Simulation summary

(110) calcium sulfate surface (#216), t_film = 6.0 Å; HSE06@PBE; CBM depth below vacuum: 1.93 eV
(001) Pd₃Pt₂ surface (#71), t_film = 7.0 Å; PBE; work function Φ: 4.78 eV
sodium iron arsenide (#129), neutral Va_Fe defect, 24-site supercell; LDA; density of states within about 0.4 eV of the Fermi energy: 0.596 states/eV per atom
Mg2CdZnO4 (P3m1), neutral Cd vacancy, 32-atom cell; PBE+D3(BJ); net spin magnetic moment per cell: 1.965 μ_B; largest atomic spin magnetic moment: 0.422 μ_B
InGa3Se4 (P3m1), Si substituting for Ga (site 2 of 3), 1 in 12; LDA (remark: doubtful: it includes the strain energy of another functional's geometry); substitution energy: 1.56 eV
W₃NbSe₈ (#187), I_Se defect (site 2 of 4), 1/24 substitution; r²SCAN+rVV10; lattice parameter a: 3.346 Å; unit cell dimension c: 26.23 Å; mean dopant–neighbour distance over the 3 closest atoms: 2.804 Å; relative change in mean atomic volume: 0.805 %
Mo₃VTe₄S₄ (#6); r²SCAN+D3(BJ); formation enthalpy: -0.62 eV/atom
AgCo (#187); PBE; lattice parameter a: 2.714 Å; unit cell dimension c: 4.583 Å; volumetric mass density: 9.475 g/cc; average nearest-neighbour interatomic distance: 2.714 Å; shortest interatomic contact: 2.714 Å
BaCa3Bi4S8F4, sheet; r2SCAN (remark: doubtful); E_vac − E_VBM: 5.23 eV
(001) niobium surface, t_film = 16.5 Å; PBE; average nearest-neighbour interatomic distance: 2.806 Å; film thickness (nucleus to nucleus): 14.47 Å; shortest interatomic contact: 2.744 Å
(100) β-cesium chromium trichloride surface, t_film = 12.4 Å; r2SCAN (remark: not the ground state); total magnetic moment per atom: 0.80 Bohr magnetons per atom
(112̄0) ordered AlP₀.₅As₀.₅ surface (#160), t_film = 6.0 Å; HSEsol; CBM depth below vacuum: 4.99 eV
TaMoS4 (P-3m1); PBE+D3(BJ); lattice parameter a: 3.228 Å; unit cell dimension c: 24.01 Å
Al₅Co₄NbTi₂ (#6); SevenNet-0 (machine-learned potential); bulk modulus B: 143 GPa
W₃MoGe₄Si₄ (#107); AM05 (remark: doubtful: it includes the strain energy of another functional's geometry); mixing enthalpy with respect to I4mm WGeSi and I4mm MoGeSi: -1.175 meV atom⁻¹
SnHfS₄ (#164), neutral S_Sn defect, 24-site supercell; revTPSS; theoretical largest gap near E_F: 1.152 eV; theoretical energy separation between the highest filled and lowest empty states: 1.152 eV
ruthenium (#225); PET-OMat-S (machine-learned potential); bulk modulus B: 293 GPa; vs experiment: Ru (P63/mmc): bulk modulus 320.8 GPa (300 K)
Y₂TeO₆ (#148), neutral Hᵢ defect, 36-site supercell; PBE; theoretical largest gap near E_F: 1.902 eV; theoretical energy separation between the highest filled and lowest empty states: 0.251 eV
Si2CGe (P3m1), (11-20) surface, 8.5 Å film; PBEsol (remark: doubtful); density of states within about 0.2 eV of the Fermi energy: 0.188 states/eV per atom
Al₂GaInO₆ (#146); PBE; theoretical largest gap near E_F: 3.228 eV; theoretical energy separation between the highest filled and lowest empty states: 3.228 eV
rhombohedral antimony triiodide (#148), two-dimensional crystal, 1-layer; HSE06@PBE; E_vac − E_VBM: 6.50 eV
WNbS₃Se (#156); PBE+D3(BJ) (remark: doubtful); density of states within about 0.4 eV of the Fermi energy: 0.386 states/eV per atom
ordered TiSe₀.₅S₀.₅ (#44), Pb_Ti defect, 1/16 substitution; r2SCAN (remark: doubtful: it includes the strain energy of another functional's geometry); substitution energy: 4.92 eV
NaYS2 (R-3m), neutral S interstitial, 28-atom cell; r2SCAN; greatest distance moved by any host atom: 1.062 Å